α-cristobalite SiO$_{2}$(101) surface with 4.9 single silanol groups per nm², loss peak (mostly the symmetric C-H stretch of CH3 bonded to Si) in the infrared difference spectrum (after less before, reacting groups only, field normal to the surface, 20 cm-1 line width) of the step O-SiMe3* + SiCl4 → O-SiCl3* + SiMe3Cl (earlier: SiMe3(NMe2) binds at O-H and loses NMe2 as HNMe2), 1.6 nm² cell / r2SCAN+rVV10 (remark: not checked against measurements; the product may have lower forms) / lost infrared intensity, normalised to one cell and quoted for a single line of matching height 2.1 km/mol
diffusion of the Si vacancy along the (112)[1-10] symmetric tilt grain boundary in C11b MoSi2 / r²SCAN (remark: not checked against measurements) / ΔE$_{m}$ ([1-10]) 1.18 eV / ΔE$_{m}$ ([11-1]) 1.45 eV / excess migration barrier over bulk for the easiest direction 0.60 eV / migration barrier in the easiest direction minus the bulk's, plus the segregation energy -0.85 eV
hcp Ru (10-13)[1-210] symmetrical tilt grain boundary containing Sn, substituting for Ru, 4.5 solute atoms per nm² / PBEsol + Landauer transport (remark: the same calculation in r2SCAN missed its lab check on pure metals' clean boundaries; may not be converged) / solute contribution to the specific grain boundary resistance 0.353 fΩ m² / specific resistance (resistance × area) 0.673 fΩ m² / ⟨R⟩, average electron reflection probability 54.1 % / Landauer conductance per unit area 0.8031 ×10¹⁵ S/m²
a-In-Ga-O (cation ratio In:Ga = 2:1), O atom (bonded to 3 In and 1 Ga at 1.82 to 2.40 Å), defect-free, quenched sample 3 / LAK on r2SCAN geometries (remark: such values missed their lab check; a learned potential made the glass) / ¹⁷O C_Q -1.41 MHz
dissociation equilibrium [Ce(C$_{4}$H$_{4}$O$_{6}$)(H$_{2}$O)$_{6}$]²⁺ ⇄ H⁺ + [Ce(C$_{4}$H$_{4}$O$_{6}$)(OH)(H$_{2}$O)$_{4}$]⁺ + H$_{2}$O in aqueous medium, ligand, in any protonation state: L-tartrate / ωB97M-V/SMD//B3LYP-D4 with 12 explicit outer waters (remark: this method missed its lab check; the method's mean absolute error on like measurements is 1.6 log units) / ionisation constant pKa at 25 °C -0.3 / standard Gibbs free energy change for the reaction at 25 °C -1.8 kJ mol⁻¹
amorphous InGaZnO_x (In/Ga/Zn molar ratio 2/1/3), Ga atom (bonded to 4 O; 2.91 Å from the defect) at interstitial H (charge +1; as a hydroxyl; nearest metals Ga at 2.2 Å, Zn at 2.4 Å, Zn at 2.6 Å, Ga at 2.9 Å and In at 2.9 Å) / LAK on r2SCAN geometries (remark: such values missed their lab check; a learned potential made the glass) / ⁷¹Ga QCC (C_Q) 16.0 MHz
ruthenium aluminide in Pm-3m, randomly distributed Si_Al substitutional defects, 6.1 per 100 lattice sites, or 12% of the Al sites / PBEsol / rms displacement u$_{rms}$ of atoms from their lattice sites 0.04 Å / largest principal lattice strain in any cell vs. the perfect crystal at the same volume (±2 points) 0.1 %
adsorbate-free anatase TiO$_{2}$(101), ordered monolayer of the carboxylic acid C12H22O2 (R-COOH → RCOO* + H*, R = undec-10-enyl, H* on a surface anion), 3.45 molecules per nm², 2 per cell / BEEF-vdW on rev-vdW-DF2 geometries (remark: this kind of calculation missed its lab check; such changes were mostly too negative) / ΔΦ (vacuum level shift, no band bending) -0.90 eV
amorphous Al2O3 with 7.2 F per nm², C atom (bonded to H and 2 C; one of 3 alike) of intact adsorbed pyridine, coverage 0.90 per nm² / HSE06 ΔSCF on r2SCAN+rVV10 geometries (remark: not checked against measurements; one small patch, and a learned potential made the glass; the surface is metastable, as it has a lower form) / shift in C 1s binding energy relative to C with H and 2 C neighbours in gas-phase pyridine, averaged over 3 such atoms 1.26 eV
a-Ga-Zn-O (cation ratio Ga:Zn = 5:1), Ga atom (bonded to 4 O at 1.81 to 1.87 Å) (the 2nd highest in coupling of 3 such), defect-free, quenched sample 5 / LAK on r2SCAN geometries (remark: such values missed their lab check; a learned potential made the glass; the sign means little, as η is near 1) / ⁷¹Ga QCC (C_Q) -7.0 MHz
titanium aluminide in P4/mmm, Br$_\text{i}$ defect, most stable site, Br next to 2 Al and 4 Ti, host Al displaced off the lattice sites / r²SCAN (remark: run without spin, though r2SCAN would give the crystal moments) / Bader charge on Br -1.32 e / QTAIM atomic basin volume of Br 20.3 Å3
otherwise clean GaSb(110), reaction Ga(CH3)2* → GaCH3* + CH3(g) (desorption of a radical) at a surface Sb atom, 1.58 nm² cell / r2SCAN+rVV10 / d(Ga–C) before cleavage 1.96 Å
LiNbO3-type lithium tantalate, Se$_\text{O}$ defect / HSE06 (remark: a further charge may be stable) / maximum stable charge state, q$_{max}$ 4 e / lowest stable charge state 0.00 e
amorphous Zn$_{2}$SiO$_{4}$ with one added Mo atom, charge +3, mean over cells / r²SCAN (remark: a learned potential made the glass) / elastic strain energy of the glass network at the migration transition state 5.59 eV
tetragonal germanium dioxide, Ni$_\text{Ge}$ defect, charge 0, atom: Ge with 6 O at 1.87 to 1.91 Å, 2.9 Å from the defect / r2SCAN ΔSCF (remark: such values missed their lab check) / Ge 2p core-level shift relative to the perfect crystal -0.16 eV / initial-state component of the germanium 2p XPS chemical shift, referenced to the defect-free host -0.10 eV / final-state relaxation contribution to the Ge 2p BE shift from the perfect-lattice value -0.06 eV
non-defective Ga–O bond near the interface of amorphous SiO$_{2}$ on the β-Ga$_{2}$O$_{3}$(-201) surface, 0.0 Å into the β-Ga2O3 from interface 1, total charge 0, reaction: Ga-O + HCl → Ga-Cl + H-O / r2SCAN+rVV10 + transition-state theory with a kT/h prefactor (remark: one path at one site in one model; the bonds that change differ from those named; not checked against measurements) / log10(k$_{forward}$ [s⁻¹]), ZPE included, at 125 °C -3.8 / log10(k$_{forward}$ [s⁻¹]), ZPE included, at 400 °C 3.3 / log10 of the ZPE-corrected reverse rate constant in s⁻¹ at 125 °C -4.9 / log10 of the ZPE-corrected reverse rate constant in s⁻¹ at 400 °C 2.6
4H-SiC (P63mc) with Pb on 2.78% of the C sites (1.3×10²¹ cm⁻³), periodic array of neutral dopants, site beside 4 Si (hexagonal), at the undoped r2SCAN lattice, site symmetry 3m, no spin-orbit coupling / HSE06 on r2SCAN geometries (remark: not checked against measurements; another form is close in energy, and other methods may prefer it; other states lie between the host-like edges) / calculated HOMO–LUMO gap of the doped supercell over the sampled k-points 1.416 eV
HZO in P-1, Mn$_\text{Hf}$ defect, an ordered alloy / HSE06 / nearest-neighbor Mn-O distance (charge state -2) 2.08 Å / off-center distance of the Mn dopant, charge state -2 0.08 Å
InGaZnO$_{4}$ (amorphous, quench rate = 270 K/ps), In atom (neighbours O at 2.06, 2.06 and 2.11 Å; H at 2.32 Å; nearest metal Ga at 2.72 Å; 2.11 Å from the defect) with the most spin in its sphere at an O vacancy holding one H (charge 0; as H on metal; the missing O was bonded to 2 In and 1 Ga; nearest metals In at 2.0 Å, In at 2.1 Å, Ga at 2.2 Å, Ga at 3.4 Å and In at 3.5 Å) / LAK on r2SCAN geometries (remark: not checked against measurements; a learned potential made the glass; the structure isn't a minimum in HSE06; the isotropic part lacks core polarization; this form is never the stable one in HSE06) / isotropic hyperfine interaction with the indium-115 nucleus 3001 MHz / smallest-magnitude principal value of the ¹¹⁵In hyperfine tensor 2905 MHz / principal value of A(¹¹⁵In) with the second-largest magnitude 2912 MHz / largest-magnitude eigenvalue of the In-115 hyperfine matrix 3187 MHz
hexagonal wurtzite Zn$_{0.67}$Mg$_{0.33}$O(0001) slab between the Ir-terminated (001) surfaces of two IrAl electrodes shorted together, 8 cation planes thick, ordered alloy with zigzag chains of the rarer cation, CsCl-type IrAl strained to fit the film, abrupt single-domain model / PBEsol on r2SCAN+rVV10 geometries (remark: the same calculation in HSE06 missed its lab check; the electrode is strained by up to 6.2%; a band edge is near the Fermi level in r2SCAN+rVV10, so carriers may spill into the film) / n-type SBH (polarization away from the interface) -0.28 eV / electron Schottky barrier height with polarization pointing toward the interface 0.45 eV / hole barrier height for polarization directed away from the interface 1.89 eV / hole Schottky barrier height with polarization pointing toward the interface 1.16 eV
4H-silicon carbide, H interstitial defect next to vanadium substituting for Si, 4H polytype, charge -1, spin 1/2, on the hexagonal site of Si, about Cs symmetry, nucleus: C with 3 Si at 1.85 to 1.88 Å and 1 V at 1.97 Å, 1.97 Å from the atom with the most spin / PBEsol on HSE06 geometries (remark: a mean over unlike nuclei or directions) / isotropic HFCC for ¹³C -12.4 MHz / axial component b of the carbon-13 hyperfine tensor (A∥ = a + 2b) 0.16 MHz / Voronoi spin population of the atom -0.014 electrons
amorphous WO3, reaction W-O + H2S → W-SH + H-O of one molecule with one W-O bond, at one 1.81 Å bond picked as typical, with the attacked W bonded to 4 O, and the leaving O to 2 W at an angle of 124° to the bond / PBE0-D3(BJ) on r2SCAN+rVV10 geometries (remark: a learned potential made the glass; its cells are open ones, with large voids) / calculated zone-center band gap of the bare supercell before adding the molecule 4.34 eV / calculated reactant-state energy gap of the cell at the Gamma point (molecule alongside) 3.76 eV
Ge interstitial near the interface between HfO$_{2}$/SiO$_{2}$ and Si$_{0.75}$Ge$_{0.25}$(001) strained to Si, 1.4 Å into the amorphous SiO2 from interface 4, the lower (001) face of Si0.75Ge0.25 against SiO2, bonded to 3 O at charge +2, bonded to 1 H + 1 O + 2 Si at charge 0 / HISS (remark: one site in one model; one charge is only metastable; the defect moves or rebonds away from this site; not converged with the cell's size; the same calculation in HSE06 missed its lab check) / (+2/0) charge transition level above the VBM of Si$_{0.75}$Ge$_{0.25}$ -0.91 eV
gas-phase dissociative electron attachment e⁻ + AsMe2(OtBu) → AsMe2⁻ + OtBu / B2GP-PLYP-D3(BJ)//ωB97X-D3(BJ) (remark: not checked against measurements) / thermochemical threshold at 0 K 2.58 eV